C15 ZrCo2: theory against experiment

Density. Calculations give 8.29 g/cm³ with r2SCAN meta-GGA and 8.46 g/cm³ with DFT (PBE). In the lab it is 8.46 g/cm³.